DFT results

An Al atom (bonded to H and 2 C, and to O of the surface) of intact adsorbed AlHMe2 on hydroxylated α-Al2O3(0001), with 15.3 bridging OH per nm² (coverage 0.73 per nm²) was studied in HSE06 ΔSCF on r2SCAN+rVV10 geometries (remark: its lab check passed, but had no case like this; its calibration, in a metal, may not carry over), where its Al 2p3/2 binding energy (referenced to the vacuum level of the adsorbate-free surface, calibrated to one measured line) equals 77.00 eV.